First-principles data

TaNbW2Mo2 in No. 38, +0.8% (100) biaxial strain by MACE-MPA-0 (machine-learned potential) → cell volume per atom 16.8 Å3/atom
PbSrTi2O6 in P4mm by PBE+U (remark: doubtful) → average electron effective mass 0.72 m0
RuCoNi2Al4 in No. 166 by r²SCAN → net magnetization 0.20 μB per atom
MgMnTe2 in No. 8 by HSE06 → calculated energy band gap 2.97 eV
In3AlGa2P6 in No. 157 by r²SCAN+D3(BJ) → average electron effective mass 0.17 m0
FeCr2S2Se2 in C2/m, +0.8% biaxial strain in the (001) plane by PBE → net magnetization 0.29 μB per atom
MgZn3O4 in No. 121 by SevenNet-l3i5 (machine-learned potential) → cell volume per atom 12.4 Å3/atom
MoP in No. 225 by LDA → electronic DOS in a window of about ±0.2 eV centered on the Fermi energy 1.204 states/eV per atom, average Fermi velocity 3.838 10⁵ m/s